We ran DFT (LDA) on the (010) surface plane of MgRh$_3$In$_2$ (Cmmm) (13.4 Å thick) and found that its work function is 4.70 eV.
We ran DFT-r2SCAN on neutral Zr on the Al site (Zr$_{Al}$) in ScZrTiAl (P4/nmm) (simulation box of 32 atoms) and found that its density of states within about 0.4 eV of the Fermi level is 1.042 states/eV per atom.
When a thin film exposing the (001) face of Sc$_3$Ir$_2$Ga$_4$ (slab thickness of about 14 Å, indexed in the ordered cell, Ga atoms nearest the surface replaced with Pb) is calculated with DFT-HSE06, the calculated band gap is 0.00 eV.
We ran DFT-PBEsol on ordered Mg$_{0.75}$Cd$_{1.25}$Si (P$\bar{4}$3m) (remark: doubtful) and found that its refractive index at 589 nm is 5.225 and its refractive index at 193 nm is 0.403.
When Ag$_2$CdSiTe$_4$ (I$\bar{4}$2m) is calculated with DFT-PBEsol, the calculated band gap is 0.21 eV.
We ran DFT-HSE06 on RuIrCu3Al5 (Cm) and found that its density of states within about 0.4 eV of the Fermi level is 0.255 states/eV per atom and its energy of mixing from Ir2Cu3Al5 and Ru2Cu3Al5 in the C2/m structure is 4.369 meV/atom.
When the (110) surface plane of Y$_2$IrNi (Fm$\bar{3}$m) (11.9 Å thick) is calculated with DFT-r2SCAN, the surface energy is 1.30 J/m².
We ran DFT-HSE06 on Sr$_3$Ca$_3$Sn$_2$Si (P$\bar{6}$2c) (remark: doubtful: it includes the strain energy of another functional's geometry) and found that its energy of mixing from SrCaSn and SrCaSi in the P-62m structure is 3.377 meV/atom.
We ran DFT-r2SCAN on the (001) surface plane of AgS$_2$ (Pa$\bar{3}$) (9.2 Å thick) and found that its work function is 5.25 eV.
We ran HISS on O$_2$I (P2$_1$/c) and found that its calculated widest gap near the Fermi level is 3.142 eV and its calculated gap between filled and empty levels is 3.142 eV.
Experimentally, SrAl4O7 (C2/c) has an optical gap of 5.11 eV (powder, doped with 15% Dy3+, combustion synthesis, UV absorption). When a substitutional Rb impurity at the Sr site (Rb$_{Sr}$) in SrAl$_4$O$_7$ (strontium dialuminate) (C2/c) (substituted fraction x = 1/4) is calculated with DFT-HSE06, the calculated widest gap near the Fermi level is 3.992 eV, the calculated gap between filled and empty levels is 1.884 eV, the net spin moment of the cell is 1 μB and the largest spin moment on one atom is 0.583 μB.
We ran MACE-MPA-0 (machine-learned potential) on MoWRu6Ge8 (R3) and found that its bulk modulus is 174 GPa.
We ran DFT-HSE06 on ordered BaSe$_{0.5}$Te$_{0.5}$ (R$\bar{3}$m) and found that its lattice constant a is 4.828 Å, its lattice constant c is 23.75 Å, its density is 4.999 g/cm³, its mean distance to the nearest neighbour is 3.387 Å and its shortest distance between two atoms is 3.354 Å.
We ran DFT-r2SCAN on the (110) surface of Ca5Au4In (P4/mmm) (10.1 Å film) and found that its density of states within about 0.2 eV of the Fermi level is 0.626 states/eV per atom.
We ran r2SCAN+SOC on Pt$_2$AgZn$_2$ (P4/mbm) and found that its volume is 15.5 Å³ per atom.
When the (110) surface plane of HfRhNiSn (F$\bar{4}$3m) (6.7 Å thick) is calculated with DFT-PBEsol, the work function is 4.13 eV.